DFT results

* methylated amorphous SiO$_2$ with 2.8 Si-CH$_3$/nm² and 1.4 OH/nm² (model of SiOCH), reaction [C4H12NSi]* + RuCpEt(CO)2 → [C4H12NSi]Ru(C5H5)Et(CO)* + CO (RuCpEt(CO)2 = dicarbonyl(cyclopentadienyl)(ethyl)ruthenium) at a full inhibitor layer of bis(dimethylamino)dimethylsilane (bound by SiMe2(NMe2)2 + H* → SiC4H12N* + C2H7N; 0.7 per nm²), 1.45 nm² cell, gas at 10 Pa: transition-state theory on optB88-vdW//r²SCAN+rVV10 (remark: not checked against measurements; from a constrained structure, not a true saddle; one patch of a glass that a learned potential made; the slab may have a lower form; with estimated vibrations) decadic logarithm of the rate coefficient in s⁻¹ for reaction out of the adsorbed state at 250 °C -11.4
* Ru (P63/mmc), slip by 1/3[-12-10] on (10-10), under 2% tensile biaxial strain in the plane: r²SCAN magnitude of the slip displacement vector 2.758 Å
* adsorbed Mo5 cluster on the basal plane of monolayer 1T-PtSe$_2$, lowest heaped or upright form: r²SCAN+rVV10 shortest Mo-Mo distance in the cluster 2.27 Å, shortest distance to a surface Se atom 2.51 Å, Q$_{Bader}$ of the cluster 1.46 e, Hirshfeld net spin population N↑ − N↓ of the cluster 1.8 μ_B, cluster adhesion energy referenced to the unrelaxed gas-phase cluster in its supported shape (positive means bound) 5.79 eV
* dissociative attachment process e + InH$_2$Br → Br + InH$_2$⁻ in the gas phase: PBE0-D3(BJ)//ωB97X-D3(BJ) (remark: not checked against measurements) thermodynamic threshold (T = 0 K) 2.34 eV
* gas-phase dissociation Ru(allyl)Br(CO)⁻ → Ru(allyl)(CO) + Br⁻: ωB97M-V//ωB97X-D3(BJ) (remark: not checked against measurements) E$_{diss}$ at 0 K 1.89 eV
* bare copper(111), reaction HfCp(NMe2)3 → C11H22HfN3* + H* (by C-H scission; HfCp(NMe2)3 = (cyclopentadienyl)tris(dimethylamido)hafnium) at a full inhibitor layer of pyrrole (bound by pyrrole → C4H4N* + ½ H2; 4.0 per nm²), 1.48 nm² cell, gas at 10 Pa: transition-state theory on optB88-vdW//r²SCAN+rVV10 (remark: not checked against measurements; a product has no bond to the surface, and might desorb; an unconfirmed saddle; the inhibitors move aside, over an unknown barrier; with estimated vibrations) log10 of the reverse rate constant in s⁻¹ at 250 °C 6.3
* gaseous AlMe2(OPh), name: dimethyl(phenoxo)aluminium: binary-encounter-Bethe (BEB) theory on Hartree-Fock orbitals with an ωB97M-V threshold (remark: not checked against measurements) electron-impact TICS at 70 eV 22.3 Å², electron-impact TICS at 100 eV 21.7 Å², electron-impact TICS at 200 eV 17.2 Å², electron-impact TICS at 500 eV 10.1 Å², electron-impact TICS at 1000 eV 6.11 Å²
* reactant complex of the gas-phase reaction HCl + Si(NH2)3 → H + SiCl(NH2)3, doublet; second reactant: a molecular model of a K centre, which is a threefold Si with an unpaired electron; surface modeled: silicon nitride: PBE0-D3(BJ)//ωB97X-D3(BJ) (remark: not checked against measurements) H(298 K) − ΣH(free reactants, 298 K) -38.4 kJ mol⁻¹
* ZnCl(a) → Zn(a) + Cl(a) dissociation step on the W(110) facet: rev-vdW-DF2 (remark: this method missed its lab check; the saddle is mainly another motion than the bond's breaking) activation barrier relative to the adsorbed reactant 0.02 eV
* the gas-phase ion-pair formation e⁻ + Zr(NH2)(NMe2) → Zr(NH2)⁺ + NMe2⁻ + e⁻: CCSD(T)//ωB97X-D3(BJ) (remark: not checked against measurements; a ground state's spin is unsure) thermodynamic threshold (T = 0 K) 9.52 eV
* RuSi (Pm$\bar{3}$m), H substituting for Ru in an off-center position: r²SCAN relaxation volume in a 216-site supercell -3.1 Å3, separation between the defect atom and its nearest Ru neighbour 1.63 Å, off-centre displacement of the H defect atom from its site 1.23 Å, QTAIM charge of the H defect atom -0.28 e
* Al$_2$Ti (Cmmm), Ti_Al–V_Al defect complex, with the a axis shorter than b: RPBE (remark: not checked against measurements; uses lower magnetic states in which it wasn't relaxed) E$_b$ (Al vacancy and Ti on Al's site, positive if bound) 0.15 eV
* clean (010) surface of β-Ga$_2$O$_3$, surface O atom (bonded to 3 Ga; level with the surface's top heavy atom; one of 4 alike): PBEsol ΔSCF on r²SCAN+rVV10 geometries (remark: its lab check passed, but had no case like this; the surface is metastable, as it has a lower form) E$_B$(O 1s) (E$_{vac}$ = 0, calibrated to one experimental line) 536.78 eV, O 1s binding energy shift relative to the substrate peak 0.36 eV
* O vacancy near the interface of SiO$_2$ on a Si$_{0.75}$Ge$_{0.25}$(110) layer strained to the Si lattice, 4.7 Å into the amorphous SiO2 from interface 2, at a site bonded to 2 Si: r²SCAN (remark: one site in one model; one charge is only metastable; the same calculation in HSE06 missed its lab check) +2/+1 trap level above the Si$_{0.75}$Ge$_{0.25}$ valence band edge -0.03 eV, +2/0 trap level above the Si$_{0.75}$Ge$_{0.25}$ valence band edge -1.48 eV, +1/0 trap level above the Si$_{0.75}$Ge$_{0.25}$ valence band edge -2.93 eV
* reaction H2* → 2 H* on Al-terminated θ-CuAl2(001) precovered with 15.7 Al per nm², 1.46 nm² cell: harmonic transition-state theory on r²SCAN+rVV10//rev-vdW-DF2 (remark: the same calculation in rev-vdW-DF2 missed its lab check on clean surfaces' barriers; a stray imaginary mode, so a lower structure may lie near; the surface itself rearranges) base-10 logarithm of the forward reaction rate constant in s⁻¹ at 200 °C 4.1, base-10 logarithm of the forward reaction rate constant in s⁻¹ at 300 °C 5.0, base-10 logarithm of the forward reaction rate constant in s⁻¹ at 400 °C 5.6
* transition state for gas-phase ligand exchange between RuF5 and AlH3 to give RuHF4 and AlH2F, quartet path: ωB97X-D3(BJ) incipient Al–F bond distance 2.06 Å, Mayer bond order of the forming Al-F bond 0.23
* gaseous AlMe2(Me-amd), name: (N,N'-dimethylacetamidinato)dimethylaluminium: r²SCAN-D4//ωB97X-D3(BJ) (remark: not checked against measurements; the ion is at best metastable; a dipole-bound anion wouldn't show in this basis) adiabatic electron affinity -0.51 eV
* interstitial H in amorphous In-Ga-Zn oxide (In:Ga:Zn = 2:2:1): HSE06 (relaxed in HSE06) (remark: a learned potential made the glass; not checked against measurements; some of its traps are shallow in r2SCAN, and may ionise in a larger cell) standard deviation across sites of the energy of a hydroxyl next to two trapped electrons relative to the hydride in charge state -1 0.38 eV
* AuAl$_2$ (Fm$\bar{3}$m), fluorite-type structure, in tension along [100], other stresses relaxed: GGA-PBEsol (remark: the same calculation in r2SCAN missed its lab check; in r2SCAN an instability sets in before the peak) tensile σ$_{ideal}$ (first true-stress peak) 20.2 GPa
* ZrO$_2$ (polar orthorhombic Pca2₁) doped with Al on 6.25% of the cation sublattice and charge-balanced by vacancies on 1.56% of O sites, (111) film at +2% biaxial strain, one quasi-random Zr30Al2O63 cell, single domain, axis 1 the long one and 3 along the polarization as counted from fluorite: GGA-PBEsol (remark: not checked against measurements) stiffness coefficient C44 64 GPa, stiffness coefficient C55 -59 GPa, stiffness coefficient C66 69 GPa
* perovskite SrTiO3 with 4 Sn for Ti in 8 formula units, one quasi-random cell, stress-free, space group P1, pseudocubic axes a ≤ b ≤ c: LDA (remark: the same calculation in r2SCAN+rVV10 missed its lab check; the cell is polar, so this may be a frozen ferroelectric's response; omits the quantum motion that keeps real SrTiO3 non-polar) a-axis soft-mode frequency 65 1/cm, ω$_{soft}$ (E ∥ b) 214 1/cm, soft-mode frequency along the c axis 218 1/cm, proportion of the ionic dielectric response along a arising from the soft phonon 0.15, ratio of the soft-mode dielectric strength to the ionic permittivity along b 0.18, soft-mode share of the c-axis lattice permittivity 0.24
* dissociation of WO$_2$(OH)⁻ into WO(OH)⁻ and O in the gas phase: ωB97M-V//ωB97X-D3(BJ) (remark: not checked against measurements; a ground state's spin is unsure) E$_{diss}$ at 0 K 7.78 eV
* amorphous indium gallium oxide with an atomic In:Ga ratio of 1:1, Ga atom (bonded to 4 O at 1.82 to 1.87 Å) (the highest in coupling of 3 such), defect-free, quenched sample 4: HSE06 on r²SCAN geometries (remark: such values missed their lab check; a learned potential made the glass) quadrupole interaction constant C_Q of the ⁷¹Ga nucleus 18.8 MHz
* pair of neutral Mg and Pb atoms in vacuum, lowest electronic state found, head-on collision, by centre-of-mass energy: scalar-relativistic ωB97M-V (remark: not checked against measurements) closest-approach distance at 300 eV 0.812 Å, closest-approach distance at 1000 eV 0.566 Å, closest-approach distance at 3000 eV 0.3919 Å